γ-InSe (R3m) doped with Si on 3.12% of the In sites (5.3×10²⁰ cm⁻³), bulk layered crystal, periodic array of neutral dopants, site beside 3 Se and 1 In (in its layer's upper half, along z), at the undoped r2SCAN+rVV10 lattice, site symmetry 3m, no spin-orbit coupling | r2SCAN on r2SCAN+rVV10 geometries (remark: the same calculation in HSE06 missed its lab check; another form is close in energy, and other methods may prefer it; the sampled k-points may miss some valleys) | optical effective mass of the conduction electrons 0.374 m_0 | ħω_p 1.40 eV
(P, Li) co-doped rutile TiO2 with 3 P and 1 Li on Ti sites in 16 formula units, lowest arrangement found, stress-free, space group P1, the ideal rutile cell's axes a ≤ b, single domain at 0 K and fixed strain | PBEsol (remark: the same calculation in r2SCAN+rVV10 missed its lab check; the rutile cell can't hold a distortion that may lower it; the cell is polar, so this may be a frozen ferroelectric's response; undoped rutile TiO2 comes out much too soft) | directionally averaged static relative permittivity εr 39.0 | total (electronic + ionic) dielectric constant along a 31.0 | b-axis static k value 34.7 | εc(0) 51.4
wz-AlN:Zn,Zr with 16.7% Zn and 16.7% Zr as percentages of all cation sites, (0001) film at -3% biaxial strain, one quasi-random Al32Zn8Zr8N48 cell, uniform polarization reversal through the layered hexagonal structure | PBEsol (remark: the same calculation in r2SCAN+rVV10 missed its lab check; real films switch at far lower fields) | theoretical intrinsic coercivity from the steepest slope of the polarization-reversal path, forward 39.4 MV/cm | homogeneous-switching coercive field from the path's steepest slope, backward 38.8 MV/cm
amorphous InGaZnO4 with 6.9 OH groups/nm², C atom (in C2H6GaO; bonded to 3 H and C) of the adsorbed product of the step O-GaEt2* + H2O → O-GaEt(OH)* + C2H6 (earlier: GaEt3 binds at O-H and loses Et as C2H6), coverage 0.86 per nm² | r2SCAN on r2SCAN+rVV10 geometries (remark: one small patch, and a learned potential made the glass; the surface is metastable, as it has a lower form; the product may have lower forms) | C Bader charge (ground state) 0.03 e
reaction Hf(N(CH3)2)4(NH2)* → Hf(N(CH3)2)4(NH)* + H* on Hf/N-terminated HfN(100) | harmonic transition-state theory on rev-vdW-DF2 (remark: this method missed its lab check on barriers) | log10 of the forward rate coefficient in s⁻¹ at 200 °C 2.1 | log10 of the forward rate coefficient in s⁻¹ at 300 °C 4.0 | log10 of the forward rate coefficient in s⁻¹ at 400 °C 5.4 | log10 of the site-normalized backward rate constant in s⁻¹ at unit coverages, 300 °C -2.7
substrate-free HfO2 film with a thickness of 8 cation layers, cut parallel to the (101) plane of the polar Pca21 crystal, polar axis c, with 1 × (O²⁻ added on the positive face and O²⁻ taken off on the negative face) per 36 Å² cell | PBEsol on r2SCAN+rVV10 geometries (remark: not checked against measurements; includes the effect of the field from its faces' net charge; the bare film is only metastable) | energy change relative to the bare film per pair of surface charges added (negative = favorable) -0.559 eV
out-diffusion of Cl at Si-terminated C49-TiSi2(021), axes a < c < b, 1.2 Cl atoms/nm², from its most stable site 2.37 to 4.73 Å deep to that up to 2.37 Å deep | BEEF-vdW on rescaled rev-vdW-DF2 geometries (remark: not checked against measurements; the real surface would probably be partly covered by its own adatoms; metastable, as a structure with a displaced host atom lies over 1 eV lower; the saddle leads to a state with a displaced host atom; not the effective barrier, as the route passes a lower minimum that would trap the atom) | ETS − EIS without zero-point energy 0.72 eV
amorphous oxide of Ga and Zn in the atomic ratio 2:1, 48 Ga atoms, defect-free, quenched sample 3 | HSE06 on r2SCAN geometries (remark: such values missed their lab check; a learned potential made the glass) | site-averaged absolute value of C_Q for ⁷¹Ga (all Ga sites) 15.6 MHz | magnitude of the ⁷¹Ga quadrupole coupling constant C_Q averaged over the 37 atoms with 4 O nearest neighbors 15.5 MHz | magnitude of the ⁷¹Ga quadrupole coupling constant C_Q averaged over the 11 atoms with 5 O nearest neighbors 15.6 MHz
an extra F atom in amorphous Al60Ti40, in one cell, at the highest saddle of the easiest endless path, with nearby atoms Al 1.84, Ti 2.12, Al 2.20 Å away, without zero-point energy | PBEsol on rescaled r2SCAN geometries (remark: not checked against measurements; for H in metallic glasses such barriers are mostly above the measured ones; a learned potential made the glass) | per-atom permeation barrier relative to gaseous F2 -2.13 eV | diffusivity activation energy (Ea) 1.36 eV
bilayer of a-Al2O3 on top of a-InGaZnO4, added F atom (bonded to 2 Al at 1.76 to 1.98 Å with an angle of 113°; 4.2 Å into the amorphous Al2O3 from the interface) at an O vacancy with added 2 F (charge 0; 5.6 Å into the amorphous Al2O3 from the interface) in a stack | HSE06 ΔSCF (remark: atoms' shifts narrowly missed their lab check; one small model of the interface) | core-level F 1s binding energy (on a scale that puts the mean O 1s line of the amorphous Al2O3 at 531 eV, calibrated to one measured line of each element) 685.89 eV
Cu(111) (clean surface), As atom (bonded to 3 N, and to Cu of the surface) of intact adsorbed As(NMe2)3, coverage 1.14 per nm² | RPBE ΔSCF on r2SCAN+rVV10 geometries (remark: its lab check passed, but had no case like this; its calibration, in a metal, may not carry over) | As 3d5/2 binding energy (referenced to the Fermi level, calibrated to one measured line) 43.15 eV
4H-SiC (space group P63mc), B on Si's site next to Be on Si's site, 4H polytype, charge 0, spin 1/2, on the hexagonal site of Si and the hexagonal site of Si, about C1 symmetry | DD-PBE0 on HSE06 geometries (remark: the cell is far too small for this state) | total spin population on the B atoms 0.00 electrons | total spin population on the Be atoms 0.02 electrons | total spin population on the C atoms 0.94 electrons | total spin population on the Si atoms 0.04 electrons
Si(110), with one H on each top Si atom, ordered monolayer of the alkene C6H12 (Si-H* + R-CH=CH2 → Si-CH2CH2R*, R = butyl), 3.19 molecules per nm², 2 per cell | rev-vdW-DF2 (remark: this kind of calculation missed its lab check; such changes were mostly too negative) | coating-induced work function change Δφ from the vacuum level shift under flat-band conditions -0.55 eV
reaction Mo(PhMe)2* → Mo(cyclo[C(CH2)CHCHCHCHCH])(PhMe)* + H* on Mo(110) precovered with 1.1 PhMe per nm², 1.75 nm² cell | r2SCAN+rVV10//rev-vdW-DF2 (remark: the same calculation in rev-vdW-DF2 missed its lab check on clean surfaces' barriers; the barrier may be far too high, as the path may not begin at the reactant's lowest pose; any barrier to entering the layer is left out) | apparent activation barrier, referenced to the gas-phase reactant -1.52 eV
Ni atom dissolved interstitially in amorphous HfSiO4, charge 0, mean over cells' lowest sites | HSE06 on r2SCAN geometries (remark: not checked against measurements; a learned potential made the glass) | E_sol (ref. free Ni atom) -1.68 eV
bare θ-TaN(0001), ending in Ta, O atom (bonded to 3 Ta of the surface; one of 2 alike) of reacted MoO2Cl2 (split into ClMo (on Ta), 2 × O (on Ta) and Cl (on Ta)), coverage 1.12 per nm² | RPBE ΔSCF on r2SCAN+rVV10 geometries (remark: not checked against measurements; the surface is metastable, as it has a lower form; other products may be lower) | O 1s binding energy shift relative to O bonded to Mo in gas-phase MoO2Cl2 (work function of the adsorbate-free surface added) -2.84 eV
dried amorphous SiO2 surface with strained, exposed Si and a free OH density of 1.4 nm⁻², C atom (bonded to 3 H and C; one of 3 alike) of intact adsorbed (3-aminopropyl)triethoxysilane, coverage 0.69 per nm² | r2SCAN ΔSCF on r2SCAN+rVV10 geometries (remark: not checked against measurements; one small patch, and a learned potential made the glass; the surface is metastable, as it has a lower form) | core-level C 1s binding-energy shift (relative to C bonded to 3 H and C in gaseous APTES) 0.63 eV | initial-state part of the C 1s shift (relative to C bonded to 3 H and C in gaseous APTES) 1.22 eV | final-state (screening) part of the C 1s shift (relative to C bonded to 3 H and C in gaseous APTES) -0.59 eV
gaseous ZnMe(SiMe3), name: methyl(trimethylsilyl)zinc | binary-encounter-Bethe (BEB) theory on G0W0 levels//ωB97X-D3(BJ) (remark: this method missed its lab check) | σ_max (total electron-impact ionization) 20.0 Å²
amorphous LaAlO3, reaction La-O + HCl → La-Cl + H-O of one molecule with one La-O bond, at one 2.28 Å bond picked for a low transition state, with the attacked La bonded to 6 O, and the leaving O to 3 La at angles of 103° and 114° to the bond | PBE0-D3(BJ) on r2SCAN+rVV10 geometries (remark: a learned potential made the glass) | theoretical Eg (Γ point, unreacted cell without the molecule) 6.04 eV
the aqueous cleavage of the Si-N bond of Si(CH3)(NH2)2-NHSiH3 (a cluster model of SiCN) by H2F3⁻, 3 further explicit waters, etchant at 1 mol/L, associative path | LC-ωPBE-D3(BJ)/SMD//B3LYP-D4 (remark: this method missed its lab check; in ωB97M-V/SMD it lies below a neighboring minimum, so is no barrier from that side) | Gibbs free energy of the fourth transition state (H transfer) relative to the separated reactants at 25 °C -28.1 kJ mol⁻¹
HfZrO4 (space group Pc), F on the O site (F(O)), on the O site with 1 Hf + 2 Zr neighbours at a mean 2.11 Å, net spin 0 μB at charge +1 and 1 μB at charge 0, in a metastable form at charge +1 | HSE06 (remark: such energies were too low in their lab check) | vertical excitation energy from the defect level to the CBM, initial charge state 0 1.39 eV
reaction Co(iPr-dad)2* → Co(CH3CH(CH3)NCHCNCH(CH3)CH3)(iPr-dad)* + H* on Co/Si-terminated CoSi(100) precovered with 14.1 Si per nm², 1.56 nm² cell, iPr-dad: 1,4-diisopropyl-1,4-diazabutadiene | rev-vdW-DF2 (remark: this method missed its lab check on clean surfaces' barriers; the surface itself rearranges) | ETS − EIS, with the adsorbed reactant as initial state 1.04 eV | apparent activation barrier, referenced to the gas-phase reactant -0.75 eV | ΔETS relative to the clean surface (gas-phase reference for both) 0.60 eV
monoclinic HfO2(001) between Ti3AlC(001) electrodes, O atom (bonded to 3 Hf at 2.06 to 2.36 Å and 1 Ti at 2.26 Å; 3.9 Å from the defect's centre; 3.1 Å into the monoclinic HfO2(001) from the electrode's outer plane) at Cl on C's site (0.8 Å into the electrode from the electrode's outer plane) in a stack | LAK ΔSCF on r2SCAN geometries (remark: atoms' shifts narrowly missed their lab check; one small model of the interface; includes a wider rearrangement of the stack; the stack's own moments are left out; the shift's zero is unsure by a few tenths of an eV) | oxygen 1s core-electron binding energy relative to its average between 3 and 5.5 Å from the metal in defect-free monoclinic HfO2(001) -0.15 eV
[Au(C2H3N3)(H2O)3]^3+ + C2H3N3 <=> [Au(C2H3N3)2(H2O)2]^3+ + H2O (aqueous), ligand, in any protonation state: 1,2,4-triazole | r2SCAN-D4/SMD//B3LYP-D4 with 12 explicit outer waters (remark: the same calculation in ωB97M-V/SMD missed its lab check; the method's mean absolute error on like measurements is 2.9 log units) | log10 K_assoc at T = 25 °C 7.9
rock salt ZnO with Na on 4.17% of the cation sites and Y on 4.17% of the cation sites, stress-free, one quasi-random Zn44Na2Y2O48 cell | PBEsol (remark: not checked against measurements) | a-axis lattice constant 4.302 Å
1L AgAlP2S6 (CuInP2S6 prototype), relaxed from a polar start, dipole pointing up | HSE06 on r2SCAN+rVV10 geometries (remark: not checked against measurements; it has no polar well) | valence band maximum relative to the vacuum above (at M) -6.565 eV | conduction band minimum at Γ relative to the top vacuum level -3.390 eV
(001)-oriented polar orthorhombic Hf0.5Zr0.5O2 (space group Pca2_1) between short-circuited tantalum-terminated TaN(111) electrodes, 8 cation planes thick, ordered alloy, rock-salt TaN strained to fit the film, abrupt single-domain model, polarization counted from cubic fluorite, with 1/2 O added and 1/2 H added for each outermost cation at its top interface, polarized away from the top interface | LDA on r2SCAN+rVV10 geometries (remark: the same calculation in HSE06 missed its lab check; an electrode reconstructed; a band edge may be pinned at the Fermi level) | electron injection barrier at the electrode from which the polarization points away 0.18 eV | electron injection barrier at the electrode to which the polarization points 1.50 eV | hole barrier height for polarization directed away from the interface 3.84 eV | hole Schottky barrier height with polarization pointing toward the interface 2.52 eV
wurtzite AlN (space group P6_3mc), complex of Ti on the Al site and Zr on the Al site (Ti(Al)–Zr(Al)), charge 0, spin 1, about Cs symmetry, nucleus: Al with 4 N at 1.83 to 1.90 Å, 3.23 Å from the atom with the most spin, mean of 2 alike | r2SCAN on HSE06 geometries (remark: the ground state is unsure; the isotropic part lacks core polarization) | isotropic component of the aluminum-27 hyperfine interaction 16.1 MHz | ²⁷Al anisotropic hyperfine constant b (A∥ = a + 2b) 1.17 MHz
cubic Y2O3 (space group Ia-3), complex of Si on the Y site and Zr on the Y site (Si(Y)–Zr(Y)), charge +1, spin 1/2, on the Y site with 6 O at a mean 2.28 Å and the Y site with 6 O at a mean 2.28 Å, about C1 symmetry, nucleus: Y with 6 O at 2.21 to 2.66 Å, 3.98 Å from the atom with the most spin | DD-PBE0 on HSE06 geometries (remark: hardly checked against measurements for such a metal; this charge is never the stable one; the isotropic part lacks core polarization) | A_iso(⁸⁹Y) -33.3 MHz | ⁸⁹Y uniaxial hyperfine constant (A∥ − a_iso)/2 -3.12 MHz
Ru(0001) with 1 ML of H in fcc sites, C atom (in a molecule with no bond to the surface; bonded to 3 H and Si; one of 3 alike) of intact adsorbed trimethyl(pyrrolidino)silane, coverage 0.99 per nm² | PBEsol ΔSCF on r2SCAN+rVV10 geometries (remark: its lab check passed, but had no case like this; the hole is probably overscreened in this small cell) | C 1s binding energy (referenced to the Fermi level, calibrated to one measured line) 283.78 eV
O-covered Pt(111) (0.25 ML, fcc sites, 2×2), Si atom (in C3H9Si; bonded to 3 C, and to O of the surface) of reacted SiMe3Cl (split into C3H9Si (on O) and Cl (on Pt)), coverage 0.94 per nm² | r2SCAN ΔSCF on r2SCAN+rVV10 geometries (remark: its lab check passed, but had no case like this; other products may be lower) | Si 2p3/2 binding energy (referenced to the Fermi level, calibrated to one measured line) 99.98 eV
cubic CdS (space group F-43m), Pd on the Cd site (Pd(Cd)), in the growth that favours it most, with chemical potentials relative to the elements of -0.14 eV for Pd and -0.82 eV for Cd | r2SCAN with HSE06 band edges (remark: an unsure finite-size correction; not checked against measurements) | charge-state +3 formation energy (EF at the VB maximum) 1.45 eV